First-principles data

[PET-MAD-S 1.6 (machine-learned potential)] BaPbPCl (R3m, No. 160): V/N = 32.9 A^3/atom